compound; symmetry; case; theory; remark; isotropic ³¹P hyperfine coupling a [MHz]; axial ³¹P hyperfine coupling b (A∥ = a + 2b) [MHz]
zinc-blende InP; -; substitutional Si on the In site neighboring a H interstitial defect, charge +1, spin 1/2, about C3v symmetry, nucleus: P with 1 H at 1.58 Å and 3 In at 2.55 Å, with the most spin; PBEsol on HSE06 geometries; "this charge is never the stable one; the isotropic part lacks core polarization; in a test radical the isotropic part was over 25% off the all-electron value"; 300; 107
cubic GaP; -; substitutional Mg on the Ga site neighboring a P vacancy, charge -3, spin 1/2, about Cs symmetry, nucleus: P with 3 Ga at 2.33 to 2.34 Å and 1 Mg at 2.59 Å, 4.28 Å from the atom with the most spin, mean of 2 alike; r2SCAN on HSE06 geometries; the isotropic part lacks core polarization; 30.8; 3.15
wurtzite GaN; P63mc; P on N's site next to interstitial N, charge 0, spin 1/2, about Cs symmetry, nucleus: P with 1 N at 1.61 Å and 4 Ga at 2.17 to 2.67 Å, part of the defect and with the most spin; hybrid DFT (HSE06); the isotropic part lacks core polarization; 146; 221
ZrSiO4; I41/amd; F on O's site next to P on Si's site, charge +1, spin 1/2, about Cs symmetry, nucleus: P with 3 O at 1.54 Å, part of the defect and with the most spin; PBEsol on HSE06 geometries; "this charge is never the stable one; the isotropic part lacks core polarization; in a test radical the isotropic part was over 25% off the all-electron value"; 2296; 149